First-principles data

1. gas-phase reaction MoCl6 + H2O → MoCl5(OH) + HCl: CCSD(T)//PBE0-D3(BJ) (remark: not checked against measurements; the barrier from the reactants' complex may be much higher) one-step barrier height in enthalpy at 298 K with respect to the free reactants 73.5 kJ/mol
2. gas-phase reaction Cu(thd)2 + H2 → CuH(thd) + Hthd, thd: 2,2,6,6-tetramethyl-3,5-heptanedionato: r2SCAN-D4//PBE0-D3(BJ) (remark: not checked against measurements; the saddle lies below the separated products; oxidative addition wasn't searched) one-step barrier height in enthalpy at 298 K with respect to the free reactants 116.6 kJ/mol
3. gas-phase reaction Mo(NEtMe)6 + H2O → Mo(NEtMe)5(OH) + HNEtMe: ωB97M-V//PBE0-D3(BJ) (remark: not checked against measurements; the barrier from the reactants' complex may be much higher) one-step barrier height in enthalpy at 298 K with respect to the free reactants 188.6 kJ/mol, single-step activation free energy from separated reactants at 298 K and 1 bar 245 kJ/mol, single-step activation free energy from separated reactants at 500 K and 1 bar 282 kJ/mol, single-step activation free energy from separated reactants at 700 K and 1 bar 319 kJ/mol
4. the gas-phase reaction GaCl2(OiPr) → GaCl2(OH) + propene: PBE0-D3(BJ) (remark: not checked against measurements) single-step enthalpy barrier at 298 K 233.1 kJ/mol, single-step entropy of the transition state relative to the reactants at 298 K and 1 bar 7 J/(mol K)